At the DD-r2SCAN level, the complex formed by a C-on-O substitution and an interstitial H atom (C_O–H_i) in monoclinic hafnia in No. 14 (on O bonded to 4 Hf at 2.20 Å on average, magnetization 1 μB per cell at charge 0 and 0 μB per cell at charge -1, not the lowest-energy form at charge 0) (remark: one charge is never the lowest (negative U); such values missed their lab check) shows an emission width at 0 K (electron capture at charge 0) of 0.53 eV.